DFT results

r²SCAN+rVV10 run on Ba₂In₂O₅ in C2/m, #12, potassium on the barium site, 25% K finished: net spin moment of the cell = 1 μB, largest spin moment on one atom = 0.573 μB
r²SCAN+rVV10 run on scheelite-type ZrSiO₄, zinc on the silicon site, 1 in 8 finished: net spin moment of the cell = 2 μB, largest spin moment on one atom = 0.272 μB
DFT (PBEsol) run on CaV₂O₆ in C2/c, #15, titanium on the vanadium site, 1 in 8 finished: net spin moment of the cell = 1 μB, largest spin moment on one atom = 0.455 μB
hybrid DFT (HSE06) run on wurtzite ZnSe in P6₃mc, #186, ruthenium on the zinc site, 1 in 18 (remark: doubtful: a missing or small moment may come from starting with too little spin, or none) finished: net spin moment of the cell = 2 μB, largest spin moment on one atom = 1.420 μB
HSE06+D3(BJ) run on W3ReS4Se4 in Pmm2, Te substituting for Se (site 2 of 2), 1 in 8 finished: net spin moment of the cell = 1.536 μB, largest spin moment on one atom = 0.686 μB
DFT (r2SCAN) run on Ag2ZnCl4 in I-4, neutral Ag-on-Zn antisite, 35-atom cell finished: net spin moment of the cell = 1 μB, largest spin moment on one atom = 0.186 μB
DFT (r2SCAN) run on BaCaMnTe₃ in Cmcm, #63, neutral manganese antisite on the tellurium site (6-fold site), 36-atom cell (remark: not the ground state) finished: net spin moment of the cell = 33 μB, largest spin moment on one atom = 4.455 μB
DFT (r2SCAN) run on KH₄MnO₂Cl₃ in P1̄, #2, nitrogen on the oxygen site (site 2 of 2), 1 in 8 finished: net spin moment of the cell = 19 μB, largest spin moment on one atom = 4.408 μB